Calculated properties

According to PBEsol ΔSCF on r2SCAN+rVV10 geometries, a C atom (bonded to 3 H and C) of intact adsorbed BuPO3H2 on hydroxyl-covered monoclinic HfO₂(1̄11) with OH densities of 2.3 nm⁻² (terminal) and 2.3 nm⁻² (bridging) (surface coverage 0.76 nm⁻²) (remark: not checked against measurements; at best metastable, as a reacted form is lower) has a core-level C 1s binding-energy shift (relative to C bonded to 3 H and C in gaseous BuPO3H2) of -1.00 eV.

At the r2SCAN+rVV10 level, 2,2,6,6-tetramethyl-3,5-heptanedione (enol) adsorbed on bare W(110) (adsorbed without dissociation, 0.67/nm²) shows a closest bonding distance of adsorbate C to surface W of 2.20 Å, a closest bonding distance of adsorbate H to surface W of 2.15 Å, a closest bonding distance of adsorbate O to surface W of 2.00 Å, a largest C-O bond length change, adsorbed minus free molecule of 0.160 Å, a largest change in carbon-carbon bond length on adsorption of 0.123 Å and a largest C-H bond length change, adsorbed minus free molecule of 0.029 Å.

At the DFT (r2SCAN) level, oxygen vacancy with incorporated sulfur near the interface between amorphous Al₂O₃ and the amorphous InGa₃Zn₂O₈ beneath it (0.3 Å into the a-InGa₃Zn₂O₈ from interface 1) (remark: one site in one model; includes a wider rearrangement of the stack; a lower structure may be missing; not checked against measurements) shows a dissociation energy for release of a free S atom, defect charge q = +2 in both initial and final states of 1.75 eV, a binding energy Eb referenced to an isolated S atom, positive for a bound state, for the Fermi level at the middle of the amorphous InGa₃Zn₂O₈ band gap of 2.09 eV and a binding energy with respect to atomic S (positive = exothermic binding) at EF = EC of amorphous InGa₃Zn₂O₈ of 3.80 eV.

According to RPBE//r2SCAN+rVV10, the removal of one surface atom as GeF4(g) on initially bare Ge(100), with buckled dimers (p(2×2)), after adsorbing 15.6 F per nm² (1.28 nm² cell) (remark: not checked against measurements; a rebuilt layer, which a real surface needn't reach; an upper bound) has a removal energy at the easiest site found, with any ligands taken from the surface of 0.01 eV.

At the scalar-relativistic r2SCAN level, the isolated neutral Tc–Bi diatomic system (state: lowest found, energy reference: free atoms) (remark: not checked against measurements; r2SCAN's free Tc atom has a configuration that isn't the lowest in CCSD(T); lacks spin-orbit coupling, which matters here) shows an interaction energy ΔE_int at 2 Å of 2.297 eV, an interaction energy ΔE_int at 2.2 Å of -0.754 eV and an interaction energy ΔE_int at 2.4 Å of -1.867 eV.

According to ωB97M-V//ωB97X-D3(BJ), gaseous Mn(MeCp)(CO)2 (name: dicarbonyl(methylcyclopentadienyl)manganese) (remark: a ground state's spin is unsure) has a singlet energy relative to the triplet (without ZPE) of 0.19 eV.

At the r2SCAN+rVV10 level, HfCl4 adsorbed on fluorinated rutile GeO2(110), with 5.6 terminal F and 5.6 bridging F per nm² (coverage 0.93 per nm², intact) shows a distortion energy of the surface on adsorption of 0.07 eV, an adsorbate distortion energy of 0.32 eV, an E_int between the deformed adsorbate and surface of -0.96 eV, a ΔEc,nl on adsorption (nonlocal dispersion term) of -0.40 eV, a zero-point vibrational energy difference upon adsorption of 0.02 eV and a top harmonic vibrational wavenumber of the adsorbate of 392 cm^-1.

At the DFT-PBEsol level, the band of the antisymmetric C-H stretch of CH2 bonded to C and N (one mode per cell) at the reacting site after the step Si-H* + Hf(NEtMe)4 → Si-Hf(NEtMe)3* + HNEtMe on hydrogen-terminated silicon (100)-(2×1) with one hydrogen atom at each end of every dimer (lateral cell size 1.2 nm²) (remark: not checked against measurements; the product may have lower forms; rough, from few k-points) shows an infrared band strength per cell, summed over the two in-plane axes of 72 km/mol.

At the r2SCAN-D4//ωB97X-D3(BJ) level, the gas-phase dissociative ionization e⁻ + AlF3(thf) → AlF2(thf)⁺ + F + 2 e⁻ (thf: tetrahydrofuran) (remark: not checked against measurements) shows a thermochemical reaction threshold ΔE(0 K) of 12.88 eV.

According to DFT (r2SCAN), an O atom (bonded to 3 In and 1 Zn at 2.11 to 2.22 Å) in amorphous In-Ga-Zn oxide (In:Ga:Zn = 2:1:2) (defect-free, quenched sample 3) (remark: such values missed their lab check; a learned potential made the glass) has a ¹⁷O quadrupole coupling constant (C_Q) of 3.32 MHz and an electric field gradient asymmetry parameter of 0.20.

According to PBEsol + Boltzmann transport with a constant mean free path, SrNiIn₄ [Cmcm] (r2SCAN-relaxed structure, a < c < b) (remark: not checked against measurements) has a transverse orbital magnetoresistance Δρ/ρ at Bλ = 100 T nm (averaged over three axes) of 4.0 %, a transverse orbital magnetoresistance Δρ/ρ at Bλ = 1000 T nm (averaged over three axes) of 73 %, a longitudinal orbital MR ratio [ρ(B) − ρ(0)]/ρ(0) at Bℓ = 100 T nm, three-axis mean of 1.8 % and a longitudinal orbital MR ratio [ρ(B) − ρ(0)]/ρ(0) at Bℓ = 1000 T nm, three-axis mean of 23 %.

At the r2SCAN+rVV10 level, the reaction Sb (adatom) + Si (top layer) → Sb (top layer) + Si (adatom) (an adatom's exchange into the top layer) on clean Si(001)-2×1 (2.36 nm² cell) (remark: not checked against measurements; a bare dimer is flat rather than buckled in some state) shows an E_rxn to the product, at the best site located of -0.29 eV.

At the rev-vdW-DF2//r2SCAN+rVV10 level, the etch step (*N)2SiF2 + HF(g) + NH3(g) → (*N)SiF3 + *NH + NH3(g) (HF breaking the Si-N back bond, with NH3 as the proton's relay; once the site has reacted with 1 HF) on β-Si₃N₄ (101̄0) slab with 4.5 surface NH₂ and 4.5 surface NH per square nanometer (lateral cell area of 1.32 nm²) (remark: not checked against measurements) shows a combined adsorption energy of the two reactant molecules before reaction (negative = exothermic) of -1.41 eV, a ΔE_rxn (separated reactants → separated products) of -0.96 eV, an energy of the adsorbed products relative to the separated reactants, before desorption of -1.33 eV and a product desorption energy of 0.37 eV.

At the PW6B95-D3(BJ)//ωB97X-D3(BJ) level, the gas-phase oxidative addition RhCp + HCl → RhHCpCl (remark: the same calculation in ωB97M-V missed its lab check on transition metals' reaction enthalpies) shows an enthalpy of reaction at 298 K of -178.6 kJ/mol.

According to ωB97M-V/SMD//B3LYP-D4, the first transition state in the aqueous cleavage of the Si-Si bond of SiF-Si under the dimer of a nine-atom cage cut from Si(100) and capped with H (a cluster model of silicon) by HF (3 further explicit waters, etchant at 1 mol/L, associative path; at this point: Si-F forms and H transfer) has a WBI(Si–Si_leaving) of 0.94, a central Si atomic charge (IAO) of 0.71 e, a q_IAO(leaving Si) of 0.21 e and a Wiberg index of the developing Si···F bond of 0.21.

At the optB88-vdW//r2SCAN+rVV10 level, the reaction [C2H3O2]* + Ru(cymene)(chd) → [C2H3O2]Ru(cymene)* + chd (Ru(cymene)(chd) = (1,3-cyclohexadiene)(p-cymene)ruthenium) at a full inhibitor layer of acetic acid (bound by AcOH → C2H3O2* + ½ H2; 7.6 per nm²) on bare Ru(0001) (1.57 nm² cell) (remark: not checked against measurements; a spectator ligand has slipped on or left its metal) shows a ΔE_rxn (separated reactants → separated products) of 2.64 eV.

According to ωB97M-V//ωB97X-D3(BJ), the reaction WCl₃(g) + e⁻ → WCl₂⁺(g) + Cl(g) + 2e⁻ (remark: not checked against measurements) has a thermochemical reaction threshold ΔE(0 K) of 12.50 eV.

At the harmonic transition-state theory on optB88-vdW//rev-vdW-DF2 level, CCHNC(ads) → CHC(ads) + CN(ads) on mixed-terminated (Co/Si) CoSi(100) (remark: the same calculation in rev-vdW-DF2 missed its lab check on barriers) shows a log10 of the forward rate coefficient in s⁻¹ at 200 °C of 4.7, a log10 of the forward rate coefficient in s⁻¹ at 300 °C of 6.3, a log10 of the forward rate coefficient in s⁻¹ at 400 °C of 7.4 and a log10 of the site-normalized backward rate constant in s⁻¹ at unit coverages, 300 °C of 7.4.

At the r2SCAN + a Boltzmann size-effect model level, VIr3 [Pm-3m] ((001) top surface, current along [100], single crystal with fully diffuse surfaces) (remark: not checked against measurements; its bulk resistivity comes from a calculation that missed its lab check) shows an electrical resistivity at T = 295 K for a square cross-section interconnect line with 5 nm width of 33.7 μΩ-cm, an electrical resistivity at T = 295 K for a square cross-section interconnect line with 10 nm width of 22.1 μΩ-cm and an electrical resistivity at T = 295 K for a square cross-section interconnect line with 20 nm width of 16.3 μΩ-cm.

According to r2SCAN on HSE06 geometries, a gallium dopant on a silicon site neighboring a boron dopant on a silicon site in α-quartz SiO₂ [P3₂21] (charge -1, spin 1/2, about C1 symmetry, nucleus: O with 1 B at 1.44 Å and 1 Si at 1.60 Å, 2.3 Å from the atom with the most spin) (remark: in a test radical the isotropic part was over 25% off the all-electron value) has a ¹⁷O A_iso of -20.5 MHz and a ¹⁷O anisotropic HFCC A_aniso (A∥ = A_iso + 2A_aniso) of -16.5 MHz.

At the DD-RSH-CAM level, F on O's site in Pb2ZrTiO6 [R3m] (on the 9b site with 1 Ti + 1 Zr neighbours at a mean 2.05 Å) (remark: a further charge may be stable; this method missed its lab check) shows a most positive stable charge state of 1 e and a q_min (lowest stable charge state) of 0.00 e.

According to binary-encounter-Bethe (BEB) theory on Hartree-Fock orbitals with an ωB97M-V threshold, gaseous Ta(vinyl)F4 (name: tetrafluoro(vinyl)tantalum) (remark: not checked against measurements; Hartree-Fock's electronic state may differ from DFT's) has a total electron ionization (EI) cross-section maximum of 11.1 Å² and an electron impact energy at maximum σ_ion of 104 eV.

At the RPBE//rev-vdW-DF2 level, the reaction MoO2(CH3C(O)CHC(CH2)O)(acac)* → MoO2(acac)* + CH3C(O)CHC(CH2)O* on Mo(111) (acac: acetylacetonate) (remark: this method puts whole depositions too far uphill) shows a reaction energy at infinite separation of the adsorbed species of -0.61 eV.

According to rev-vdW-DF2, the CO adlayer on the Si-terminated (101̄1) surface of hexagonal MoSi₂ (simulation cell of 1.07 nm² in the surface plane) (remark: not checked against measurements) has an average E_ads at 0.9 adsorbates/nm², negative for exothermic adsorption of -1.39 eV, an average E_ads at 3.7 adsorbates/nm², negative for exothermic adsorption of -1.15 eV, an average E_ads at 5.6 adsorbates/nm², negative for exothermic adsorption of -1.02 eV, an average E_ads at 7.5 adsorbates/nm², negative for exothermic adsorption of -0.91 eV and an average E_ads at 9.4 adsorbates/nm², negative for exothermic adsorption of -0.80 eV.